Calculated properties

[r²SCAN] Cl at the Σ7 [-111] symmetric tilt boundary with a (321) boundary plane in bcc Mo, most stable site, one solute atom per 0.93 nm²: shortest Cl-Mo distance from the solute = 2.29 Å, Bader charge of the Cl solute = -0.95 e, Voronoi volume of the Cl solute = 14.2 Å³